Computed values

Within rVV10, PdGeS<sub>4</sub> (space group P2/m, no. 10) (remark: without LO-TO splitting) is found to have a highest zone-center phonon of 334 cm-1.

Within HSE, Sr<sub>2</sub>PtCoSi<sub>2</sub> (space group P-4m2, no. 115) is found to have a density of states within about 0.2 eV of the Fermi level of 0.267 states/eV per atom.

RbCd3ZnPAs2 (space group Pmm2) was studied in PBEsol+D3(BJ)+U, where its volume equals 23 Å³/atom.

W<sub>2</sub>SnS<sub>3</sub>Se<sub>3</sub> (space group Cm, no. 8) (under biaxial strain of +1.6% in the (001) plane, other dimensions fixed) was studied in PET-OMat-S+D3(BJ) (machine-learned potential), where its lowest optical phonon at the zone centre (negative if imaginary) equals 50.64 cm⁻¹.

Gd<sub>3</sub>CsNa<sub>2</sub>S<sub>6</sub> (space group C2/m, no. 12) was studied in B3PW91, where its largest spin moment on one atom equals 6.852 μB.

Within HSE, BaPdAgGa (space group R3m, no. 160) is found to have a formation energy of -0.5 eV/atom.

Within r²SCAN, Sr2Cu2In (space group Immm) is found to have a formation energy of -0.2 eV/atom.

Within GGA-PBEsol, Mg3PtZn2 (space group P4/mmm) is found to have a lowest optical phonon at the zone centre (negative if imaginary) of 90.22 cm⁻¹.

KNaSb<sub>2</sub>O<sub>4</sub> (space group C2, no. 5) was studied in r2SCAN+D3(BJ)-ATM (remark: doubtful: it includes the strain energy of another functional's geometry), where its formation energy equals -1.6 eV/atom.

Within DD-RSH-CAM+SOC, NaLaRuH<sub>6</sub> (space group F-43m, no. 216) is found to have a calculated band gap of 4.7 eV.

Within GGA-PBEsol, ordered GeS0.2Se0.2Te0.6 (space group No. 8) (ε_biax = +1% in the (001) plane) is found to have a volume of 24 Å³/atom.

Within r²SCAN, RbLiBr<sub>2</sub> (space group Immm, no. 71) (remark: without LO-TO splitting) is found to have a highest zone-center phonon of 371 cm-1.

Within HSE, Al3AsSb2 (space group Imm2) (at 6 GPa) is found to have a calculated band gap of 1.5 eV.

Mg4RhCu (space group I422) was studied in PET-OMat-S (machine-learned potential), where its formation energy equals -0.3 eV/atom.

SrH<sub>2</sub>PbO<sub>2</sub>Br<sub>2</sub> (space group Cm, no. 8) was studied in GGA-PBEsol, where its bulk modulus equals 30 GPa.

NaLi2Se8S (space group Imm2) was studied in r²SCAN, where its volume equals 24 Å³/atom.